When tetragonal TiNbAl$_2$ (P4/mmm, #123) (superlattice, 2/2 stacking) is calculated with DFT (PBEsol), the DOS near E$_F$ (about ±0.4 eV) is 0.684 states/eV per atom, the polycrystalline Young's modulus (Hill) is 174.5 GPa, the C11 is 272.1 GPa, the C12 is 49.56 GPa, the C13 is 93.66 GPa and the C33 is 211.3 GPa.
We ran HISS+SOC on monoclinic VPdPt$_4$ (C2/m, #12) and found that its DOS near E$_F$ (about ±0.4 eV) is 0.594 states/eV per atom.
When Ni2Ga2Al (P-3m1) is calculated with r2SCAN meta-GGA, the DOS near E$_F$ (about ±0.4 eV) is 0.259 states/eV per atom.
When In2Se (R-3m) is calculated with optB86b-vdW, the DOS near E$_F$ (about ±0.4 eV) is 0.332 states/eV per atom.
When tetragonal FeNi$_2$W (P4/mmm, #123) is calculated with GAM, the DOS near E$_F$ (about ±0.4 eV) is 0.808 states/eV per atom.
We ran HSE06 hybrid DFT on trigonal CrMoP$_2$ (P-3m1, #164) (superlattice, 1/1 stacking) and found that its DOS near E$_F$ (about ±0.4 eV) is 0.322 states/eV per atom, its arithmetic mean of the Voigt and Reuss shear moduli is 170.8 GPa, its polycrystalline Young's modulus (Hill) is 410.2 GPa, its highest Gamma-point phonon wavenumber of the calculated cell is 467.1 cm-1, its Poisson's ratio ν$_H$ in the Hill approximation is 0.201 and its polycrystalline longitudinal elastic wave velocity v$_l$ is 8.251 km/s.
We ran r2SCAN meta-GGA on tetragonal Y$_3$ZrIr$_4$ (P4/mmm, #123) and found that its DOS near E$_F$ (about ±0.4 eV) is 0.425 states/eV per atom.
When monoclinic CoPdSi$_2$ (P2$_1$/m, #11) (superlattice, 1/1 stacking) is calculated with DFT (PBEsol), the DOS near E$_F$ (about ±0.4 eV) is 0.314 states/eV per atom.